We ran PET-OMAD-S (machine-learned potential) on a neutral Pt monovacancy (site 3 of 4) in tetragonal CuPt7Ca2P3 (#119) (vs. pure elements, 26 atoms/cell) and found that its E_form is 1.43 eV. When a (110) slab of tetragonal AlPtRuTi (#99) (film thickness 6.6 Å) is calculated with HSE, the DOS near E_F (about ±0.2 eV) is 0.370 states/eV per atom. When the (10-10) surface of PbSnSSe (R-3m) (6.0 Å film) is calculated with WC, the EA is 4.07 eV. When the (311) surface of diamond cubic Si (Fd-3m) (9.8 Å film, hydrogen-capped) is calculated with N12, the EA is 3.36 eV. When a (10-10) slab of trigonal InAg3Mg2 (#164) (film thickness 12.2 Å) is calculated with vdW-DF-cx, the DOS near E_F (about ±0.2 eV) is 0.295 states/eV per atom. When a (110) slab of monoclinic In4CuAg2 (#12) (film thickness 8.1 Å) is calculated with r²SCAN, the surface energy is 0.79 J/m2. We ran HSE03 on rhombohedral AlZn8Mg3 (#160) and found that its DOS near E_F (about ±0.4 eV) is 0.278 states/eV per atom. We ran GGA-PBEsol on GaAl3AsP2Bi (Cm) and found that its ΔH_f is -0.26 eV atom⁻¹. When a thin film exposing the (110) face of Ni2LiSi (t ≈ 10 Å, outermost Li atoms replaced with Cu) is calculated with HSE, the workfunction is 5.01 eV. When Cu substituting for Pt in ZrPt2Ag (I4/mmm) (1 in 16) is calculated with r²SCAN, the DOS near E_F (about ±0.4 eV) is 0.359 states/eV per atom. When a (100) slab of tetragonal ordered Cd0.2Hg0.8Te (#119) (film thickness 6.9 Å) is calculated with r²SCAN, the surface energy is 0.20 J/m2. We ran HSE on an Ag-for-Rh substitution in cubic RhIrHfSc (#216) (1 out of 8) and found that its DOS near E_F (about ±0.4 eV) is 0.460 states/eV per atom. We ran r2SCAN+D3(BJ) on a neutral Sn monovacancy (site 1 of 3) in monoclinic Sn3HfS8 (#6) (simulation box of 24 atoms) (remark: doubtful) and found that its total spin magnetic moment of the cell is 0.117 Bohr magnetons and its maximum atom-resolved spin moment is 0.023 Bohr magnetons. We ran r²SCAN on a (100) slab of tetragonal RuHf2Ge2 (#127) (film thickness 9.6 Å) and found that its average nearest-neighbor distance is 2.602 angstrom, its vertical distance between the film's topmost and bottommost nuclei is 8.806 angstrom and its minimum interatomic distance is 2.461 angstrom. We ran r²SCAN on rhombohedral GaZn3Pu2 (#166) and found that its ΔH_f is -0.39 eV atom⁻¹. We ran r²SCAN on monoclinic Zr3HfSn4S12 (#6) and found that its theoretical density is 4.386 g cm⁻³, its average nearest-neighbor distance is 2.562 angstrom, its a-axis length is 9.441 angstrom, its b lattice parameter is 3.732 angstrom, its c-axis lattice parameter is 14.10 angstrom and its conventional-cell β is 90.12 deg. We ran TM on a sheet of WReS4 (P-1) (1 layer) and found that its EA is 5.63 eV. We ran GGA-PBEsol on rhombohedral CuAg4 (#166) and found that its V/N is 15.7 Å³ per atom. We ran HSE on tetragonal Zn2GeO4 (#122) and found that its theoretical bandgap energy is 3.86 eV. Experiment gives Zn2GeO4 (willemite, R-3) a band gap of 4.6 eV. When neutral Au on the Zr site in trigonal GaAuZr (#156) (simulation box of 54 atoms) is calculated with r2SCAN+SOC, the DOS near E_F (about ±0.4 eV) is 0.331 states/eV per atom. We ran MS1 on a neutral Ga monovacancy in monoclinic Ga4Ag8Sr (#12) (vs. pure elements, 26 atoms/cell) (remark: doubtful: it includes the strain energy of another functional's geometry) and found that its E_form is 1.05 eV. We ran r2SCAN+D3(BJ)-ATM on a sheet of GeAs2 (Pbam) (1 layer) and found that its theoretical minimum direct band gap is 1.525 eV. Experiment gives bulk GeAs2 (orthorhombic GeAs2 type, Pbam) a band gap of 1.06 eV. We ran GGA-PBEsol on the (11-20) surface of Hf3ZrBi2As2 (P3m1) (5.9 Å film) and found that its surface energy is 1.50 J/m2. We ran BEEF-vdW on a Si-for-Au substitution in β-AuTi3 (#223) (1 out of 8) and found that its DOS near E_F (about ±0.4 eV) is 1.168 states/eV per atom. When AgAl3 (Pmmn) is calculated with v2-sregTM, the DOS near E_F (about ±0.2 eV) is 0.296 states/eV per atom. When a neutral N interstitial in YPdAs (P4/nmm) (24-atom cell, from the pure elements) is calculated with r2SCAN+SOC (remark: doubtful: it includes the strain energy of another functional's geometry), the E_form is 0.83 eV. We ran r²SCAN on a Si-for-Al substitution in cubic Al2Mo3C (#213) (1 out of 8) and found that its a-axis length is 6.841 angstrom, its ⟨d_NN⟩ (dopant site, 12-fold coordination) is 2.703 angstrom and its relative change in volume per atom is -0.536 %. When a (100) slab of monoclinic Ge5Si (#4) (H-terminated 11.8 Å slab) is calculated with r²SCAN, the ionization potential (IP) is 5.04 eV. When Ga substituting for Sb in Pd2InSb (P-6m2) (1 in 8) is calculated with HSEsol, the DOS near E_F (about ±0.4 eV) is 0.379 states/eV per atom. We ran GGA-PBEsol on orthorhombic Al5Co4Ru (#65) and found that its a-axis length is 4.029 angstrom, its b lattice parameter is 20.12 angstrom, its c-axis lattice parameter is 2.885 angstrom, its theoretical density is 6.698 g cm⁻³, its average nearest-neighbor distance is 2.447 angstrom and its average distance d_avg from Al to the 8 nearest atoms is 2.477 angstrom. When V substituting for Nb in Ti4Nb4Rh (I4/mmm) (1 in 12) is calculated with HSE, the substitutional energy is 0.05 eV. When Gd substituting for La in La2PdO2 (I4/mmm) (1 in 10) is calculated with HISS (remark: doubtful), the total spin magnetic moment of the cell is 7.5 Bohr magnetons and the maximum atom-resolved spin moment is 6.944 Bohr magnetons.